NiCo5Nb2 in Cmmm by PBEsol => mixing energy relative to NbCo3 and NbNi3 in the I4/mmm structure 16.19 meV/atom, Voigt-Reuss-Hill Poisson ratio ν_VRH 0.309, longitudinal wave velocity of the polycrystalline aggregate 6.236 km/s, polycrystalline shear wave velocity 3.281 km/s, ΘD (elastic) 480.0 K